First-principles data

wurtzite gallium nitride (P6_3mc, no. 186), F–P complex (F_{N}–P_{N}), charge +1, spin 1/2, about C1 symmetry, nucleus: Ga with 4 N at 1.94 to 1.95 Å, 3.14 Å from the atom with the most spin | DD-PBE0 on HSE06 geometries (remark: this charge is never the stable one) | quadrupole coupling eQVzz/h of ⁶⁹Ga 4.99 MHz | net spin on the atom (in its Voronoi cell) 0.008 electrons